Calculated properties

According to LDA, SSeSn (P2/m, No. 10) has an energy of mixing ΔE_mix (reference states: SnSe2 and SnS2, both in space group R-3m) of 5.952 meV atom⁻¹.